DFT results

| Crystal | Space group | Case | Functional | Remark | Result |
|---|---|---|---|---|---|
| α-quartz SiO2 | P3221 | C on O's site next to Zr on Si's site, charge +2 | DFT (r2SCAN) | such values missed their lab check | initial-state chemical shift of the oxygen 1s binding energy, referenced to the perfect host, for the atom with the 3rd highest value among 4 distinct kinds located 3.4 Å from the centre of the defect 1.91 eV; initial-state O 1s core-level shift (ΔBE) from pristine bulk for one atom in the shell 3.4 Å from the defect center, ranked 2nd of the shell's 4 site classes by decreasing value 2.91 eV; initial-state O 1s core-level binding-energy shift relative to the perfect crystal (single atom 3.4 Å from the defect center, highest value among 4 inequivalent sites at that distance) 2.97 eV; initial-state Si 2p core-level binding energy shift relative to the pristine crystal for an atom 3.4 Å from the defect center 1.32 eV; initial-state Si 2p core-level binding energy shift relative to the pristine crystal for an atom 3.5 Å from the defect center 2.04 eV; initial-state O 1s core-level binding energy shift relative to the pristine crystal for an atom 3.8 Å from the defect center 1.88 eV |
| initially unpassivated AlN(10-10) with hydrogen adsorbed to an areal density of 6.5 atoms/nm² | - | removal of one surface atom as NH3(g), 0.93 nm² surface cell | HSE06//r2SCAN+rVV10 | not checked against measurements; an upper bound | ΔE_rem (minimum over sites found, any ligands supplied by the surface) 5.68 eV |